Calculations on a surface Hf atom (bonded to 6 O, and to Cl of the adsorbate; 1.1 Å below the adsorbate-free surface's top heavy atom; one of 2 alike) beside intact adsorbed TaCl5 on clean (-111)-oriented monoclinic HfO2 surface (coverage 0.76 per nm²) with PBEsol ΔSCF on r²SCAN+rVV10 geometries (remark: its lab check passed, but had no case like this; less sure for a transition metal in a compound) yield a binding energy offset of the hafnium 4f7/2 photoemission peak from the substrate's own peak of 0.09 eV.